Computed values

* hexagonal hafnium nitride [P63/mmc], -0.75% strain applied along the [0001] axis: HSE (remark: doubtful) average Fermi velocity 8.205 10⁵ m/s
* tetragonal lanthanum bismuthide [P4/mmm], at 3 GPa: r²SCAN (remark: doubtful) average Fermi velocity 3.743 10⁵ m/s
* cubic CuTa [Pm-3m]: HSE (remark: doubtful) average Fermi velocity 4.152 10⁵ m/s
* tetragonal CuGaNi2 [P4/mmm], in the Ni2CuSn lattice: WC (remark: doubtful) average Fermi velocity 2.952 10⁵ m/s